Computed values

Formula & Space group & Theory & E_f [eV/atom] \\
\hline
TaWMoAs3 & P3m1 & revTPSS & -0.26 \\